compound; symmetry; theory; result
CuFe2VS4; Fmm2, no. 42; r2SCAN+rVV10; volume 18.7 Å³ per atom
ScRuSi; P-62m; DFT (r2SCAN); "density 6.28 g/cm³; energy above competing phases -103 meV/atom; cohesive energy 5.97 eV/atom; states at Fermi level 0.21 per eV per atom"